Computed values

| crystal | system | theory | remark | net W deposition per ALD cycle at 200 °C [atoms/nm²] | net W deposition per ALD cycle at 300 °C [atoms/nm²] |
|---|---|---|---|---|---|
| thermal atomic layer deposition of W on W(110) using WH2Cp2 followed by O$_2$ | doses: 10 Pa for 2 s then 100 Pa for 10 s, with 5 s purges | a mean-field microkinetic model on RPBE//rev-vdW-DF2 (worse than guessing on published processes) | this model missed its lab check; the growth of metal is probably false, as such processes give oxides; the precursor already loosens a ligand as it lands; the model has no sink for the precursor's carbon, so any that stays limits growth; saturation is unsure, as dense layers rebuild the surface; self-limited growth, with solid W17O47 favoured | 1.5 | 1.5 |